Calculated properties

KLiBeTe2 in P3m1, no. 156 | LDA+U | atomic volume 25 Å^3/atom
Co2PtNiAlSi in I212121, no. 24, (100) in-plane biaxial strain of -0.5% | DFT-r2SCAN | atomic volume 13 Å^3/atom